the aqueous cleavage of the Si-N bond of SiF3-NHSi(NH2)3 (a cluster model of silicon nitride) by HF with H3O⁺, 3 further explicit waters, etchant at 1 mol/L, its parts already together, associative path by ωB97M-V/SMD//B3LYP-D4 (remark: this method missed its lab check) => electronic complexation energy (reactant complex minus separated reactants) -94.2 kJ/mol, ΔEel(separated reactants → TS1, Si–F formation + 2 H transfers) -90.5 kJ/mol, electronic energy of adduct IM1 with respect to the separated reactants -161.1 kJ/mol, electronic energy of the hydrogen-transfer transition state (TS2) referenced to the infinitely separated reactants -110.3 kJ/mol, Eel(INT2, adduct) − Eel(separated reactants) -140.0 kJ/mol, electronic energy of transition state 3, where the silicon–oxygen bond forms, relative to infinitely separated reactants -130.3 kJ/mol
H3O⁺-mediated Ta–O bond hydrolysis in TaO(OH)2–OTaO(OH)2 (Ta2O5 cluster model) in aqueous solution, reactants plus 4 explicit H2O, etchant conc. 1 M, hydrolysis route by ωB97M-V/SMD//B3LYP-D4 (remark: this method missed its lab check; includes the metal's uptake of water; the metal may hold too few waters; forms with a further bridge, which can be much lower, were left out) => electronic complexation energy (reactant complex minus separated reactants) -184.0 kJ/mol, ZPE-uncorrected electronic energy of the Ta–O scission saddle point relative to the separated-reactant limit -118.8 kJ/mol, electronic energy change from the isolated reactants to the product complex -144.9 kJ/mol
aqueous AlF2(H2O)-OAl(OH)2(H2O) + OH⁻ reaction (Al–O cleavage, Al2O3 cluster model), reactants plus 3 explicit H2O, etchant conc. 1 M, hydrolysis route by ωB97M-V/SMD//B3LYP-D4 (remark: this method missed its lab check; includes the metal's uptake of water; the metal may hold too few waters; forms with a further bridge, which can be much lower, were left out) => electronic complexation energy (reactant complex minus separated reactants) -155.5 kJ/mol
aqueous oxidation of the Ge-Ge bond of Ge(OGeH3)3-GeH3 (a cluster model of germanium under its native oxide) by H2O2, 3 additional explicit water molecules, 1 M etchant, stepwise oxidation by ωB97M-V/SMD//B3LYP-D4 (remark: this method missed its lab check) => electronic complexation energy (reactant complex minus separated reactants) -46.5 kJ/mol, ΔEel(separated reactants → TS1, Ge–O formation + 2 H transfers) 23.2 kJ/mol, electronic energy of the intermediate adduct with respect to the isolated reactants 17.8 kJ/mol, ΔE_TS2 vs. isolated reactants, Ge-O formation + Ge-Ge scission + O-O scission + H transfer 52.3 kJ/mol, electronic energy change from the isolated reactants to the product complex -416.1 kJ/mol
the aqueous cleavage of the Si-N bond of SiF3-N(SiH3)2 (a cluster model of silicon nitride) by HF2⁻, 2 further explicit waters, etchant at 1 mol/L, associative path by ωB97M-V/SMD//B3LYP-D4 (remark: this method missed its lab check) => electronic complexation energy (reactant complex minus separated reactants) -29.6 kJ/mol, ΔE_elec of TS1 (Si–F formation, H transfer) vs. separated reactants -30.3 kJ/mol, electronic energy of adduct IM1 with respect to the separated reactants -85.2 kJ/mol, ΔE_TS2 vs. isolated reactants, Si-F formation + H transfer -64.3 kJ/mol, Eel(INT2, adduct) − Eel(separated reactants) -78.9 kJ/mol, third transition-state electronic energy for 2 hydrogen transfers, referenced to infinitely separated reactants -58.8 kJ/mol
the aqueous cleavage of the Si-B bond of Si(OH)3-BH3⁻ (a cluster model of boron-doped silicon) by F⁻, 3 further explicit waters, etchant at 1 mol/L, dissociative path by ωB97M-V/SMD//B3LYP-D4 (remark: this method missed its lab check; continuum solvation is poor at so high a charge) => electronic complexation energy (reactant complex minus separated reactants) -45.3 kJ/mol, hydrogen-transfer TS1 electronic energy relative to separated reactants 83.1 kJ/mol, electronic energy of the first intermediate relative to the separated reactants (with the bond whole) -15.5 kJ/mol, ΔE(TS2, 3 H transfers) relative to separated reactants 38.8 kJ/mol, electronic energy of the second intermediate relative to the separated reactants (with the bond broken and nothing in its place) -10.1 kJ/mol, electronic energy of transition state 3, where the silicon–fluorine bond forms, relative to infinitely separated reactants 16.9 kJ/mol
aqueous HF + H3O⁺ etch step on an oxidized Zr nitride surface (cluster ZrF3-NH2, Zr-N bond broken), microsolvated by 3 additional H2O, c(preassociated etchant) = 1 mol/L, entering ligand first adds to the metal center by ωB97M-V/SMD//B3LYP-D4 (remark: this method missed its lab check; includes the metal's uptake of water; the metal may hold too few waters) => electronic complexation energy (reactant complex minus separated reactants) -250.7 kJ/mol, ΔE_elec of TS1 (Zr–F formation, H transfer) vs. separated reactants -228.8 kJ/mol, electronic energy of the pre-cleavage intermediate bearing a new non-water ligand on the metal, referenced to the free reactants -256.5 kJ/mol, ΔE(TS2, Zr–N cleavage + H transfer) vs. separated reactants -207.1 kJ/mol, electronic energy change from the isolated reactants to the product complex -302.1 kJ/mol